Calculated properties

Crystal & Symmetry & System & Theory & Remark & Result \\
\hline
Ag2MgBa & #166 & - & HSE06 & - & Debye temperature (elastic) 182.3 K \\
Hf4CN3 & Cmmm & on the lattice of Ti4CN3 & r²SCAN & - & ρ(300 K) 7 micro-ohm cm \\
SrSnF6 & R-3 & - & SevenNet-l3i5 (machine-learned potential) & - & atomic volume 20 Å^3/atom \\
ZnCdS2 & #156 & +2% biaxial strain in the (0001) plane, other dimensions held & MACE-MPA-0 (machine-learned potential) & - & elastic strain energy 7.066 meV/atom; average in-plane stress (tensile positive) 2.336 GPa \\
TiNb2Al9 & Fmmm & at 5 GPa & optPBE-vdW & - & atomic volume 15 Å^3/atom \\
BaO (barium oxide) & #136 & - & PET-MAD-S 1.6 (machine-learned potential) & - & total energy with respect to the NaCl-type structure 94.82 meV/atom \\
CdZnSSe & P-4m2 & - & r²SCAN & - & frequency of the lowest Γ-point optical mode (negative values denote imaginary frequencies) 45.10 cm-1; average ε∞ 6.015; n∞ (orientational average) 2.453 \\
ZrHfN & #31 & - & HSE12s+SOC & - & atomic volume 16 Å^3/atom \\
PbSi3CGe3 & #25 & - & LDA & without LO-TO splitting & highest optical phonon frequency at Γ 755 cm-1 \\
MgMn4Se2Te3 & I-4m2 & - & r²SCAN & - & atomic volume 30 Å^3/atom \\
Ag7CuS4 & #8 & - & HSE06+D3(BJ) & - & calculated band-gap energy 0.0 eV \\
LiAgIn2Se3Te & P1 & - & r²SCAN & doubtful & static εr 10 \\
Hf2Ti2N4SO & Amm2 & - & HSE06 & - & average bond length from S to its 2 closest atoms 2.229 angstrom \\
SiSn & #186 & +2% biaxial strain in the (0001) plane & r2SCANh & - & calculated smallest valence-to-conduction band gap at the same k-point 0.650 eV; elastic strain energy 10.19 meV/atom; average in-plane stress (tensile positive) 2.922 GPa \\
GaLiSSe & #24 & -3% biaxial strain in the (010) plane & HSE06 & - & atomic volume 21 Å^3/atom \\
CdMgF4 & #109 & - & PBEsol & - & isotropic aggregate VS 2.324 km/s; Debye temperature (elastic) 331.4 K \\
SnPtBa & #187 & - & r²SCAN & - & atomic volume 30 Å^3/atom \\
AgRuNb2 & #123 & - & PET-OMat-S (machine-learned potential) & - & frequency of the lowest Γ-point optical mode (negative values denote imaginary frequencies) 109.3 cm-1 \\
Ag2SrTe2 & #164 & - & MS1 & - & orientationally averaged effective hole mass (harmonic average) 0.217 m_e \\
Sr2CN2Cl2 & #12 & - & WC & doubtful: it includes the strain energy of another functional's geometry & formation energy per atom -1.7 eV/atom \\
HfTiSi & P-62m & - & r²SCAN & - & electronic density of states near the Fermi level (within about 0.2 eV) 0.469 states/eV per atom \\
CdMgS2 & #115 & -2.4% biaxial strain in the (001) plane & TPSS & - & atomic volume 24 Å^3/atom \\
MoV2O8 & #35 & -1% uniaxial strain along [100] & PBEsol & without LO-TO splitting & highest optical phonon frequency at Γ 976 cm-1 \\
Cu2RhTi & #123 & - & PBEsol & - & atomic volume 13 Å^3/atom \\